First-principles data

According to PBEsol, Ta7In [Fm-3m, cubic] (on the lattice of Zr7In) (remark: doubtful: the average over energy may be far from the value at the Fermi level itself, and can even change the other way) has a near-Fermi-level density of states (DOS, window half-width ≈ 0.2 eV) of 1.362 states/eV per atom.